Computed values

Q: What does harmonic transition-state theory on optB88-vdW//rev-vdW-DF2 give for Al–acac bond scission (Al(acac)(CH$_3$)* → Al(CH$_3$)* + acac*) over Al/Sc-terminated Al$_3$Sc(111) (acac: acetylacetonate) (remark: the same calculation in rev-vdW-DF2 missed its lab check on barriers; DFT didn't follow the whole path)?
A: The log10 of the forward rate constant in s⁻¹ at 200 °C is 7.0, the log10 of the forward rate constant in s⁻¹ at 300 °C is 8.0, the log10 of the forward rate constant in s⁻¹ at 400 °C is 8.6 and the 300 °C reverse rate constant per site at unit coverages, log10(k/s⁻¹) is 8.5.

Task: estimate the harmonic transition-state theory on optB88-vdW//rev-vdW-DF2 result for the surface reaction SiH$_4$_ads + Br_ads → SiH$_3$_ads + HBr_ads on Si-terminated C54-TiSi$_2$(111) (remark: the same calculation in rev-vdW-DF2 missed its lab check on barriers; a pose with a barely broken bond is lower).
Answer: 200 °C forward rate constant per site at unit coverages, log10(k/s⁻¹) 0.0, 300 °C forward rate constant per site at unit coverages, log10(k/s⁻¹) 1.8 and 400 °C forward rate constant per site at unit coverages, log10(k/s⁻¹) 3.1

Task: estimate the harmonic transition-state theory on RPBE//rev-vdW-DF2 result for H loss from SiH$_2$I* to give SiHI* and H* on the Si-terminated (10-11) facet of hexagonal-phase MoSi$_2$ (remark: the surface itself rearranges; no saddle, as the path falls straight to the products).
Answer: log10 of the forward rate constant in s⁻¹ at 200 °C 13.0, log10 of the forward rate constant in s⁻¹ at 300 °C 12.9, log10 of the forward rate constant in s⁻¹ at 400 °C 12.8 and 300 °C reverse rate constant per site at unit coverages, log10(k/s⁻¹) 9.3

Task: estimate the harmonic transition-state theory on optB88-vdW//rev-vdW-DF2 result for the reaction MoO(OH)F$_2$* + H* → MoOF$_2$* + H$_2$O* on the Mo(110) surface (remark: the same calculation in rev-vdW-DF2 missed its lab check on barriers; the saddle is only one stage's, and another may be higher; DFT didn't follow the whole path).
Answer: 200 °C forward rate constant per site at unit coverages, log10(k/s⁻¹) -4.2, 300 °C forward rate constant per site at unit coverages, log10(k/s⁻¹) -1.0, 400 °C forward rate constant per site at unit coverages, log10(k/s⁻¹) 1.3 and 300 °C reverse rate constant per site at unit coverages, log10(k/s⁻¹) 8.3

Q: What does harmonic transition-state theory on RPBE//rev-vdW-DF2 give for the reaction MoO2(NH2)Br2* + H* → MoO2(NH2)Br* + HBr* on Mo/N-terminated β-Mo2N(001) (remark: a much lower path may exist; only an estimate, as no saddle converged)?
A: The 200 °C forward rate constant per site at unit coverages, log10(k/s⁻¹) is -8.4, the 300 °C forward rate constant per site at unit coverages, log10(k/s⁻¹) is -4.9, the 400 °C forward rate constant per site at unit coverages, log10(k/s⁻¹) is -2.5 and the 300 °C reverse rate constant per site at unit coverages, log10(k/s⁻¹) is 3.2.

Q: What does harmonic transition-state theory on optB88-vdW//rev-vdW-DF2 give for the reaction MoF3* → MoF2* + F* on Si-terminated Mo5Si3(110) (remark: the same calculation in rev-vdW-DF2 missed its lab check on barriers)?
A: The log10 of the forward rate constant in s⁻¹ at 200 °C is 11.1, the log10 of the forward rate constant in s⁻¹ at 300 °C is 11.4, the log10 of the forward rate constant in s⁻¹ at 400 °C is 11.7 and the 300 °C reverse rate constant per site at unit coverages, log10(k/s⁻¹) is 7.8.

Q: What does harmonic transition-state theory on rev-vdW-DF2 give for the surface reaction AlClF$_2$* → AlF$_2$* + Cl* on the Al-terminated γ-TiAl(110) surface (remark: this method missed its lab check on barriers)?
A: The log10 of the forward rate constant in s⁻¹ at 200 °C is 7.9, the log10 of the forward rate constant in s⁻¹ at 300 °C is 8.8, the log10 of the forward rate constant in s⁻¹ at 400 °C is 9.4, the 300 °C reverse rate constant per site at unit coverages, log10(k/s⁻¹) is 11.9 and the reactive sticking coefficient at 300 °C (log10) is 0.0.

Task: estimate the harmonic transition-state theory on rev-vdW-DF2 result for the reaction cyclo[C(CHC)CCCHCH]* → CCHCHC(C)CHC* on Ir(111) (remark: this method missed its lab check on barriers; the saddle has no imaginary mode on a rigid slab; DFT didn't follow the whole path).
Answer: log10 of the forward rate constant in s⁻¹ at 200 °C 11.5, log10 of the forward rate constant in s⁻¹ at 300 °C 11.8, log10 of the forward rate constant in s⁻¹ at 400 °C 12.0 and log₁₀ of the backward rate constant k$_b$ (s⁻¹) at 300 °C 3.8

Q: What does harmonic transition-state theory on optB88-vdW//rev-vdW-DF2 give for the dissociation of adsorbed CH$_3$CH$_2$OH into adsorbed CH$_3$CHOH and H on Ru(0001) with 1.3 preadsorbed ethylbenzene molecules per nm² (1.59 nm² cell, PhEt: ethylbenzene) (remark: the same calculation in rev-vdW-DF2 missed its lab check on clean surfaces' barriers)?
A: The log10 of the forward rate constant in s⁻¹ at 200 °C is 4.3, the log10 of the forward rate constant in s⁻¹ at 300 °C is 5.7, the log10 of the forward rate constant in s⁻¹ at 400 °C is 6.8 and the 300 °C reverse rate constant per site at unit coverages, log10(k/s⁻¹) is 5.1.

Task: estimate the harmonic transition-state theory on r²SCAN+rVV10//rev-vdW-DF2 result for the reaction Me-amd* + HI* → HMe-amd* + I* on Cu(111) (HMe-amd: N,N'-dimethylacetamidine, Me-amd: N,N'-dimethylacetamidinate) (remark: the same calculation in rev-vdW-DF2 missed its lab check on barriers; probably too high; no saddle, as the path falls straight to the products).
Answer: 200 °C forward rate constant per site at unit coverages, log10(k/s⁻¹) 13.0, 300 °C forward rate constant per site at unit coverages, log10(k/s⁻¹) 13.1, 400 °C forward rate constant per site at unit coverages, log10(k/s⁻¹) 13.1 and 300 °C reverse rate constant per site at unit coverages, log10(k/s⁻¹) 0.0

Q: What does harmonic transition-state theory on rev-vdW-DF2 give for W(OH)F$_4$* dissociation to WF$_4$* + OH* on Si-terminated WSi$_2$(112) (tetragonal phase) (remark: this method missed its lab check on barriers)?
A: The log10 of the forward rate constant in s⁻¹ at 200 °C is 11.1, the log10 of the forward rate constant in s⁻¹ at 300 °C is 11.5, the log10 of the forward rate constant in s⁻¹ at 400 °C is 11.8 and the 300 °C reverse rate constant per site at unit coverages, log10(k/s⁻¹) is 8.4.

Q: What does harmonic transition-state theory on rev-vdW-DF2 give for CH$_3$CH(CH$_3$)NH$_2$(ads) → CH$_3$C(CH$_3$)NH$_2$(ads) + H(ads) on the Rh(111) surface (remark: this method missed its lab check on barriers)?
A: The log10 of the forward rate constant in s⁻¹ at 200 °C is 5.6, the log10 of the forward rate constant in s⁻¹ at 300 °C is 6.8, the log10 of the forward rate constant in s⁻¹ at 400 °C is 7.7, the 300 °C reverse rate constant per site at unit coverages, log10(k/s⁻¹) is 5.4 and the reactive sticking coefficient at 300 °C (log10) is 0.0.